formula & space group & functional & result \\
\hline
BaSr3Ni & Pmn21 & r2SCAN+rVV10 & calculated bandgap in the monolayer limit 0.00 eV \\
Fe2VSe3 & P21/m & HSE06 & calculated bandgap in the monolayer limit 0.68 eV \\
Br4 C6 Na1 O2 & #14 & HSE06 & calculated bandgap in the monolayer limit 1.35 eV \\
PdSe2 & P-3m1 & HSE06 & calculated bandgap in the monolayer limit 1.08 eV \\
Hf1 P2 S8 & #12 & HSE06 & calculated bandgap in the monolayer limit 1.90 eV \\
Au1 Ge1 Te3 Y1 & #63 & HSE06 & calculated bandgap in the monolayer limit 0.31 eV \\
Ba1 Ge1 Pt1 Sr1 & #160 & r2SCAN+rVV10 & calculated bandgap in the monolayer limit 0.00 eV \\
Pd2 S3 & #59 & r2SCAN+rVV10 & calculated bandgap in the monolayer limit 0.53 eV; calculated lowest single-layer direct bandgap 0.84 eV \\
MnS2 (manganese disulfide) & #164 & r2SCAN+rVV10 & calculated bandgap in the monolayer limit 0.61 eV \\
Br6 Ca1 Cd2 & #12 & r2SCAN+rVV10 & calculated bandgap in the monolayer limit 4.09 eV; calculated lowest single-layer direct bandgap 4.13 eV \\
Pd2 Te3 & #166 & r2SCAN+rVV10 & calculated bandgap in the monolayer limit 0.00 eV \\
Mg2In2S5 & P-3m1 & HSE06 & calculated bandgap in the monolayer limit 2.40 eV \\